Computed values

crystal  case  method  remark  quadrupole coupling C_Q of ⁶⁷Zn [MHz]  field-gradient asymmetry η
amorphous InGaZnO4  Zn atom (bonded to 4 O at 1.89 to 1.99 Å), defect-free, quenched sample 6  DFT (r2SCAN)  such values missed their lab check; a learned potential made the glass  -18.0  0.83